[r2SCAN+rVV10] uncovered (0001) face of cobalt, Al atom (bonded to 4 Co of the surface) of the adsorbed product of the step AlMe* → Al* + Me* (earlier: AlMe3 monomer dissociates at its bond to Me, then the fragment gives Me to the face), coverage 1.19 per nm² (remark: the product may have lower forms): shortest bond length Al-Co (to the surface) = 2.32 Å, longest bond length Al-Co (to the surface) = 2.86 Å, height above the adsorbate-free surface's top heavy atom = 1.9 Å